First-principles data

formula; system; method; remark; result
Si vacancy close to the SiO2/strained Si0.75Ge0.25(001) interface (in-plane lattice constant of Si); d_int = 4.8 Å in Si0.75Ge0.25 (interface #2), 1NN shell: 1 Ge, 3 Si; TASK; "one site in one model; one charge is only metastable; a nearby site is lower; a lower state of another sort isn't counted; the same calculation in HSE06 missed its lab check"; transition level above valence band of Si0.75Ge0.25 (+1/0) -0.36 eV
Si vacancy near the interface of HfO2/SiO2 on Si0.75Ge0.25(001) strained to Si; 7.3 Å into the Si0.75Ge0.25 from interface 1, the upper (001) face of Si0.75Ge0.25 against SiO2, at a site bonded to 2 Ge + 2 Si; TASK; "one site in one model; a metastable level in HSE06; not converged with the cell's size; the same calculation in HSE06 missed its lab check"; "transition level above valence band of Si0.75Ge0.25 (0/-1) 0.31 eV; transition level above valence band of Si0.75Ge0.25 (-1/-2) 0.72 eV"
interstitial H near the interface of pseudomorphic Si0.75Ge0.25 on Si(001); 4.1 Å into the Si0.75Ge0.25 from interface 1, bonded to 1 Ge + 1 Si at charge +1, bonded to 1 Si at charge -1; r²SCAN; "one site in one model; the same calculation in HSE06 missed its lab check"; transition level above valence band of Si0.75Ge0.25 (+1/-1) 0.25 eV